First-principles data

DFT-PBE run on Zn3S2Se [P3m1, trigonal], I_{Se} (site 1 of 2), substitution level 1/8 finished: length of lattice vector a = 3.943 angstrom, lattice constant c = 19.43 angstrom, average distance from the dopant site to its 4 nearest neighbors = 2.794 angstrom, relative change in volume per atom = 2.485 %
MACE-MPA-0 (machine-learned potential) run on Ti3NbCN3 [R3m], Mn substituting for Ti (site 1 of 3), 1 in 12 finished: energy of substitution = 3.24 eV
DFT (LDA) run on zinc-blende SiGe finished: polycrystalline longitudinal elastic wave velocity v_l = 6.441 km/s, transverse wave speed c_T in a polycrystalline solid = 3.906 km/s, Debye temperature Θ_D from the average sound velocity = 468.9 K
DFT (LDA) run on CeOs4P12 [Im-3], As substituting for P, 1 in 24 (remark: doubtful) finished: calculated E_LUMO − E_HOMO = 0.201 eV
DFT-PBEsol run on ThB6 (thorium boride) [Pm-3m, cubic], (311) surface, film 4.9 angstroms in thickness finished: E_surf = 2.46 J/m^2
rev-vdW-DF2 run on GeSiC2 [P-6m2, hexagonal], Bi_{Ge}, substitution level 1/9 finished: total magnetic moment per cell = 0.973 Bohr magnetons, maximum atom-resolved spin moment = 0.090 Bohr magnetons
PW91 run on rutile SnO2(001) slab, film 8.0 angstroms in thickness finished: E_vac − E_VBM = 6.51 eV [measured: SnO2 (P42/mnm): ionisation energy 8.6 eV]
HSE06+D3(BJ) run on As, Se_{As} in a sheet, biaxial ε_∥ = +2%, doping level 1 in 32 (remark: doubtful) finished: total magnetic moment per cell = 1 Bohr magnetons